Simulation summary

Task: estimate the PBEsol result for TaTiAl₆ (No. 12).
Answer: ⟨d⟩ from the Ti site to its 12 NNs 2.804 Å